Calculated properties

Compound, Space group, Case, Method, Remark, Result
cubic Sc4As3P, Pm-3m, -, r2SCAN meta-GGA, -, V/N 20.2 A^3/atom
monoclinic LaPt3Si, Pm, "neutral missing lanthanum atom, supercell size: 30 atoms", r2SCAN meta-GGA, -, "avg. 1NN radial relaxation around the defect (+ outward, − inward) -0.031 angstrom; maximum host-atom displacement Δr_max 0.136 angstrom"
zinc-blende GaN, F-43m, "S substituting for N, 1 in 16", GGA-PBEsol, doubtful, ΔE_sub 2.03 eV
YAuMg, P-62m, -, r2SCAN meta-GGA, -, V/N 22.2 A^3/atom